{"formula": "S4 Ti1 Zr1", "sg": "P2_12_12", "xc": "r²SCAN+rVV10", "energy relative to the P4/nbm structure [meV/atom]": -126.1}
{"formula": "Hf1 O4 Ti1", "sg": "P4/nbm", "case": "initial Pban structure", "xc": "DFT (PBE)", "remark": "doubtful: it includes the strain energy of another functional's geometry", "energy relative to the P4/nbm structure [meV/atom]": -0.010}